{"formula": "[La(OH)(H2O)7]²⁺ complex in water", "case": "dodecahedral geometry, singlet state", "xc": "B3LYP-D4/C-PCM with no outer waters", "bond length from La to hydroxide [Å]": 2.349, "shortest bond length from La to water [Å]": 2.648, "longest bond length from La to water [Å]": 2.713}